Compound & Space group & Case & Functional & Remark & Electron mobility μ$_n$ in the solar cell [cm²/Vs] & Hole mobility μ$_p$ in the solar cell [cm²/Vs] \\
\hline
GeTe2 & I-42d & light: sun, lifetime: 1, gap: G0W0, bands: semilocal & AMSET (on r2SCAN's bands) & - & 74.5 & 68.0 \\
wurtz-stannite Cu$_2$CdSiS$_4$ & - & light: 520, lifetime: 1, gap: G0W0, bands: semilocal & AMSET (on r2SCAN's bands) & - & 213.1 & 21.3 \\
Cs$_2$Pt$_3$Se$_4$ & #69 & light: 520, lifetime: 1, gap: HSE06, bands: semilocal, shift: -0.17 & AMSET (on r2SCAN's bands) & with an input set by hand & 7.7 & 5.4 \\
bismuthinite (bismuth sulfide) & - & light: 520, lifetime: 1, gap: HSE06, bands: semilocal & AMSET (on r2SCAN's bands) & - & 22.6 & 8.4 \\
SbAsSe$_3$ & #62 & light: sun, lifetime: 1, gap: HSE06, bands: semilocal & AMSET (on r2SCAN's bands) & - & 85.3 & 8.1 \\
Ca$_2$CdAs$_2$ & #36 & - & AMSET (on r2SCAN's bands) & - & 70.5 & 82.4 \\
SiAs4Se8 & P-4 & light: 638, lifetime: 1, gap: HSE06, bands: semilocal & AMSET (on r2SCAN's bands) & - & 130.1 & 25.4 \\
Ga4SnSb2Se & I-42m & - & AMSET (on r2SCAN's bands) & - & 11053.6 & 341.7 \\